{"formula": "IrVO4", "sg": "P21", "xc": "r2SCAN+U", "density [g/cm³]": 8.30, "energy above competing phases [meV/atom]": 27, "states at Fermi level [per eV per atom]": 0.15}
{"formula": "InBO3", "sg": "C2", "lab value": "InBO3 (calcite type, R-3c): band gap = 5.3 eV (powder)", "xc": "G0W0 with spin-orbit coupling", "computed band gap [eV]": 5.4}